Computed values

According to r²SCAN+rVV10, pseudomorphic Au on Pd(111) (3 monolayers) (remark: the slab's magnetism may be an artefact) has a work function of 5.46 eV, a shortest distance from the first layer to substrate Pd of 2.84 Å, a Bader charge per atom of the first layer of -0.02 e, a magnitude of the top layer's Hirshfeld spin moment per atom of 0.00 μB and a top layer's d-band centre relative to the Fermi level of -3.76 eV. At the optB88-vdW//r²SCAN+rVV10 level, the reaction O-H* + Ru(tmm)(CO)3 → O-Ru(CO)3(tmm·H)* (Ru(tmm)(CO)3 = tricarbonyl(trimethylenemethane)ruthenium) at a full inhibitor layer of (dimethylamino)trimethylsilane (bound by SiMe3(NMe2) + H* → SiC3H9* + C2H7N; 2.8 per nm²) on a-SiO₂ with a surface OH coverage of 4.1 per nm² (slab cell with a surface area of 1.45 nm²) (remark: not checked against measurements; one patch of a glass that a learned potential made; the slab has a lower form) shows a reaction energy (from the separated reactants to the adsorbed products) of 1.40 eV. According to HSE06 (partly with r²SCAN force constants) + T-matrix and Boltzmann transport, Sc on a lattice site (Sc_Si) in diamond cubic Si (space group Fd-3m) (off-centre Sc configuration, q = +1, n_def = 1 × 10^20 cm^-3, phonon–electron scattering omitted) (remark: the same calculation in r2SCAN missed its lab check on dopants that give free carriers; rough, as its electronic state depends on the k-points; rough, as it relaxed to another structure than r2SCAN's; that move may be an artifact of one k-point; rough, as its distortion may be an artifact of one k-point) has a lattice thermal conductivity at 300 K (with only the defect's mass change) of 151 W/(m K) and a lattice thermal conductivity at 300 K (with only the defect's force-constant change) of 55.1 W/(m K). According to r2SCAN, wurtzite GaN with Mg on 4.17% of the cation sites and Ta on 2.08% of the cation sites (stress-free, one quasi-random Ga45Mg2TaN48 cell) (remark: the same calculation in r2SCAN+rVV10 missed its lab check) has an optical permittivity perpendicular to c of 5.42 and an optical permittivity along c of 5.60. At the r²SCAN+rVV10 level, tBuCOOH adsorbed on bare Cu(111) (molecularly adsorbed at 1.14 per nm²) shows a deformation energy of the surface of 0.04 eV, a deformation energy of the adsorbate of 0.08 eV, an interaction energy of the deformed adsorbate and surface of -0.94 eV and a nonlocal dispersion term of the adsorption energy of -0.40 eV. According to r²SCAN+rVV10, an N atom (in C6H18HfN3; bonded to 2 C and Hf) of the adsorbed product of the step Hf(NMe2)4 → Hf(NMe2)3* + NMe2* on bare Rh(111) (coverage 1.01 per nm²) (remark: the product may have lower forms) has a bond length N-C of 1.45 Å, a bond length N-Hf of 2.05 Å and a height above the adsorbate-free surface's top heavy atom of 3.8 Å. At the r2SCAN level, an O atom (bonded to 3 In at 2.06 to 2.27 Å) in amorphous In-Zn-O with In:Zn = 5:1 (non-defective cell, melt-quench realization 2) (remark: such values missed their lab check; a learned potential made the glass) shows a quadrupole coupling C_Q of ¹⁷O of 5.38 MHz and a field-gradient asymmetry η of 0.41. At the r2SCAN level, Sn on Hf's site next to interstitial N in monoclinic HfO2 (space group P21/c) (charge +2, C1 symmetry, atom: the defect's N, with 2 O and 4 Hf as neighbours) shows a single-atom (Einstein) wavenumber (stiffest axis, with all other atoms held) of 918 cm-1, a single-atom (Einstein) wavenumber (middle axis, with all other atoms held) of 762 cm-1 and a single-atom (Einstein) wavenumber (softest axis, with all other atoms held) of 295 cm-1. At the r²SCAN+rVV10 level, the etch step (*Ge)(*GeH)(*Si)Si(OH) + HF(g) + HF(g) → (*Ge)(*GeH)SiF(OH) + *SiH + HF(g) (HF breaking the Si-Si back bond, with a second HF as the proton's relay) on (OH + H)/Si₀.₅Ge₀.₅(100) (one Si–OH and one Ge–H per dimer, alternate sides of the row) (scission of the 2.36 Å bond at the Si center initially coordinated by one O (1.66 Å), one Si (2.36 Å) and two Ge (2.40, 2.47 Å), 1.22 nm² cell) (remark: this method missed its lab check on barriers; one random arrangement of the alloy) shows an activation barrier (from the adsorbed state) of 1.48 eV, a transition-state energy (relative to the separated reactants) of 0.02 eV and a reverse barrier (from the adsorbed products) of 1.46 eV. According to HSE06, wurtzite AlN in which Be replaces 18.8% of the cations and 6.25% of the N sites are left vacant for charge compensation (zero stress, single Al₃₉Be₉N₄₅ SQS, monodomain state) (remark: not checked against measurements) has an elastic constant C11 of 344 GPa, an elastic constant C12 of 126 GPa, an elastic constant C13 of 104 GPa, an elastic constant C33 of 323 GPa and an elastic constant C44 of 106 GPa. At the r2SCAN level, S substitution for Si at the (101) TB of C54 TiSi₂ (on the Si site 2.1 Å from the boundary plane, 1 solute atom per 0.80 nm², a < b < c setting) (remark: not checked against measurements) shows a segregation energy from a substitutional site in bulk TiSi2 (negative if bound) of 0.29 eV. According to r²SCAN+rVV10//rev-vdW-DF2, *HCOOH → *CHOH + *O on Mo(110) predosed with oxygen to 6.2 atoms nm⁻² (lateral cell area: 1.12 nm²) (remark: the same calculation in rev-vdW-DF2 missed its lab check on clean surfaces' barriers; the barrier may be too high, as the path starts above the reactants' lowest state; any barrier to entering the layer is left out) has an energy of the transition state relative to the gas-phase reactant of -1.05 eV.